Simulation summary

With PBEsol, we obtain for HfTeF2 (P4/mmm) (+2% biaxial strain in the (001) plane) a mean atomic volume of 24 Å3/atom.

Calculations on In$_4$Se$_3$S (P3m1, no. 156) (-0.75% equibiaxial strain in (0001)) with PBE+D3(BJ) yield an ε$_⊥$ (normal to the (0001) plane) of 0.507 %.

With PBEsol, we obtain for NbMo3 (C2/m) (R-3m order) a ρ of 10.01 g/cm³ and a mean distance to the closest neighbouring atom of 2.735 angstrom.

With PBE, we obtain for CdSnAs2 (P-4m2) a mean atomic volume of 29 Å3/atom.